compound	space group	functional	remark	formation energy from the elements [eV atom⁻¹]
LaPt2GeSi	Pmm2	r2SCAN	doubtful: it includes the strain energy of another functional's geometry	-1.12
GeTa4C4Sn	Imm2	MACE-MPA-0 (machine-learned potential)	-	0.29